DFT results

Q: What does HISS give for W3Au (Pm-3n)?
A: The DOS near EF (about ±0.4 eV) is 0.502 states/eV per atom.

Task: estimate the DFT (LDA) result for Al3Ru2 (I4/mmm).
Answer: DOS near EF (about ±0.4 eV) 0.350 states/eV per atom

Task: estimate the vdW-DF-cx result for RhIrV2 (Cmmm) (superlattice period 2 + 2).
Answer: DOS near EF (about ±0.4 eV) 0.824 states/eV per atom

Q: What does DFT-HSE06 give for Sr2Zn2In4SnPb (P4mm) (1 + 1 superlattice) (remark: doubtful: the k-mesh, or the interpolation on it, may be too coarse)?
A: The DOS near EF (about ±0.4 eV) is 0.249 states/eV per atom.

Task: estimate the DFT (LDA) result for AuCuLaGe2 (I-4m2).
Answer: DOS near EF (about ±0.4 eV) 0.280 states/eV per atom

Task: estimate the optPBE-vdW result for AuAlZn (P4/mmm) (2 + 2 superlattice).
Answer: DOS near EF (about ±0.4 eV) 0.347 states/eV per atom

Q: What does MGGAC give for niobium diboride (R-3m)?
A: The DOS near EF (about ±0.4 eV) is 0.138 states/eV per atom.

Q: What does DFT-PBEsol give for NdCd (Pm-3m)?
A: The DOS near EF (about ±0.4 eV) is 3.642 states/eV per atom, the electron spin polarization in an energy window around EF is 82.01 % and the largest atomic spin magnetic moment is 3.263 Bohr magnetons.

Task: estimate the optB88-vdW result for Zn4Ga2MgAl (C2/m) (1 + 1 superlattice).
Answer: DOS near EF (about ±0.4 eV) 0.305 states/eV per atom

Q: What does DFT-r2SCAN give for AlNi2B2 (Cmmm)?
A: The DOS near EF (about ±0.4 eV) is 0.236 states/eV per atom.

Q: What does DFT-HSE06 give for cobalt distannide (I4/mcm)?
A: The DOS near EF (about ±0.4 eV) is 0.322 states/eV per atom.

Task: estimate the TPSS result for Ti4SnSb (P-6m2) (1 + 1 superlattice).
Answer: DOS near EF (about ±0.4 eV) 1.062 states/eV per atom

Task: estimate the EV93 result for In2ZnCu4Mn (P4/mmm).
Answer: DOS near EF (about ±0.4 eV) 0.352 states/eV per atom, electron spin polarization in an energy window around EF -23.80 % and largest atomic spin magnetic moment 3.567 Bohr magnetons

Task: estimate the sX-LDA result for Ag (Im-3m).
Answer: DOS near EF (about ±0.4 eV) 0.234 states/eV per atom

Q: What does vdW-DF-C09 give for α-titanium?
A: The DOS near EF (about ±0.4 eV) is 1.268 states/eV per atom.

Q: What does DFT-PBEsol give for CrHfCN (I-4m2) (1 + 1 superlattice)?
A: The DOS near EF (about ±0.4 eV) is 0.458 states/eV per atom, the electron spin polarization in an energy window around EF is 37.21 %, the largest atomic spin magnetic moment is 2.409 Bohr magnetons, the spin-orbit-induced magnetic anisotropy energy (positive for an easy axis) is -0.028 meV per atom, the magnetocrystalline anisotropy constant K (K > 0 for an easy axis) is -0.442 MJ/m³ and the atomic orbital magnetic moment (most magnetic element) is -0.013 Bohr magnetons.

Task: estimate the DFT-r2SCAN result for ZnY3N (P4/mmm).
Answer: DOS near EF (about ±0.4 eV) 0.796 states/eV per atom

Q: What does DFT-r2SCAN give for HfTiWAl2Ga (Cm) (1 + 1 superlattice)?
A: The DOS near EF (about ±0.4 eV) is 0.586 states/eV per atom.

Task: estimate the DFT (LDA) result for Mg2ZnTi (P4/mmm).
Answer: DOS near EF (about ±0.4 eV) 0.851 states/eV per atom

Task: estimate the DFT-HSE06 result for Ir5WTi3Ta3 (Cmm2) (superlattice period 1 + 1).
Answer: DOS near EF (about ±0.4 eV) 0.410 states/eV per atom

Task: estimate the DFT-PBEsol result for silicon ditelluride (Pa-3).
Answer: DOS near EF (about ±0.4 eV) 0.558 states/eV per atom

Task: estimate the mBEEF result for Sn4Pd (Ccce).
Answer: DOS near EF (about ±0.4 eV) 0.381 states/eV per atom

Q: What does DFT-HSE06 give for FeCo2Ir2ZnGa2 (P4mm) (1 + 1 superlattice)?
A: The DOS near EF (about ±0.4 eV) is 0.304 states/eV per atom, the electron spin polarization in an energy window around EF is -21.83 % and the largest atomic spin magnetic moment is 3.381 Bohr magnetons.

Task: estimate the DFT-r2SCAN result for Ta3Nb3Pt2 (R-3) (2 + 2 superlattice).
Answer: DOS near EF (about ±0.4 eV) 0.987 states/eV per atom